We ran r2SCAN+rVV10 shifted to the HSE06 gap on NbSrK5P4 in Cc and found that its real part of the refractive index for E ∥ b at 589 nm is 2.97, its refractive index at 23° from [001] at a wavelength of 589 nm is 3.05 and its refractive index at 589 nm in a direction 20° from the a axis is 3.07.